bare anatase TiO2(101), S atom (bonded to 2 C, and to Ti of the surface) of intact adsorbed thiophene, coverage 0.86 per nm² by PBEsol ΔSCF on r2SCAN+rVV10 geometries (remark: its lab check passed, but had no case like this) → BE(S 2p3/2) relative to E_vac of the surface prior to adsorption (single-line experimental calibration) 169.46 eV
Ge(100)-2×1 surface saturated with H–Ge–Ge–SH dimers, all oriented the same way within a row, surface S atom (bonded to H and Ge, and to In of the adsorbate; 0.2 Å below the adsorbate-free surface's top heavy atom) beside the adsorbed product of the step S-H* + InMe3 → S-InMe2* + CH4, coverage 0.78 per nm² by HSE06 ΔSCF on r2SCAN+rVV10 geometries (remark: its lab check passed, but had no case like this; the product may have lower forms) → BE(S 2p3/2) relative to E_vac of the surface prior to adsorption (single-line experimental calibration) 167.87 eV
OH/H-terminated Si0.5Ge0.5(100) (OH on Si and H on Ge of each dimer, alternating sides along the row), S atom (in F4S, which has no bond to the surface; bonded to 4 F) of reacted SF6 (split into F4S (with no bond to the surface) and 2 × F (on Si)), coverage 0.82 per nm² by HSE06 ΔSCF on r2SCAN+rVV10 geometries (remark: its lab check passed, but had no case like this; one random arrangement of the alloy; other products may be lower; less sure, as electrons probably drifted into a level that the hole pulls down; a charge-transfer final state, so the main line may lie higher) → BE(S 2p3/2) relative to E_vac of the surface prior to adsorption (single-line experimental calibration) 174.19 eV
bare, unpassivated (110) InP, S atom (in F3S, which has no bond to the surface; bonded to 3 F) of reacted SF6 (split into F3S (with no bond to the surface), 2 × F (on In) and F (on P)), coverage 0.68 per nm² by HSE06 ΔSCF on r2SCAN+rVV10 geometries (remark: its lab check passed, but had no case like this; other products may be lower; less sure, as electrons probably drifted into a level that the hole pulls down; a charge-transfer final state, so the main line may lie higher; functionals disagree widely) → BE(S 2p3/2) relative to E_vac of the surface prior to adsorption (single-line experimental calibration) 175.24 eV
Al2O3/In0.5Ga0.5As(001) stack (As-terminated substrate), added S atom (bonded to 1 As at 2.39 Å, 1 Ga at 2.52 Å and 1 In at 2.54 Å; 1.3 Å into the In0.5Ga0.5As from the interface) at an As dangling bond (backed by one As, one Ga and one In) with S in place of the As (charge 0; 1.3 Å into the In0.5Ga0.5As from the interface) in a stack by HSE06 ΔSCF (remark: atoms' shifts narrowly missed their lab check; one small model of the interface; the alloy is an ordered stand-in) → S 2p3/2 BE referenced to the In0.5Ga0.5As VBM (calibrated to a single experimental peak) 161.45 eV
GaN(0001)–Al2SiO5 interface structure, added S atom (bonded to 3 Ga at 2.23 to 2.25 Å; 0.6 Å into the GaN from the interface at the N face (000-1) of GaN) at an N dangling bond (backed by three Ga) with S in place of the N (charge 0; 0.6 Å into the GaN from the interface at the N face (000-1) of GaN) in a stack by PBEsol ΔSCF on HSE06 geometries (remark: atoms' shifts narrowly missed their lab check; one small model of the interface) → S 2p3/2 BE referenced to the GaN VBM (calibrated to a single experimental peak) 160.82 eV
hydroxylated wurtzite ZnO(0001), with 5.6 bridging OH per nm², S atom (in SH; bonded to H, and to Zn of the surface) of the adsorbed product of the step OH* + H2S → SH* + H2O, coverage 0.92 per nm² by HSE06 ΔSCF on r2SCAN+rVV10 geometries (remark: its lab check passed, but had no case like this; the slab has an unscreened polarization field; the slab's own field lowers the top's lines by roughly 0.2 eV against the substrate's; the product may have lower forms) → BE(S 2p3/2) relative to E_vac of the surface prior to adsorption (single-line experimental calibration) 164.87 eV
non-crystalline Al2O3 layer over a non-crystalline InGaZnO4 underlayer, added S atom (bonded to 1 O at 1.71 Å, 1 In at 2.43 Å, 1 Zn at 2.57 Å and 1 Ga at 2.65 Å; 0.7 Å into the amorphous InGaZnO4 from the interface) at an O vacancy with added S (charge +2; 0.7 Å into the amorphous InGaZnO4 from the interface) in a stack by HSE06 ΔSCF (remark: atoms' shifts narrowly missed their lab check; one small model of the interface; includes a wider rearrangement of the stack; atoms move off their sites) → S 2p3/2 peak position (binding energy, amorphous InGaZnO4 VBM at zero, calibrated to one experimental peak) 161.53 eV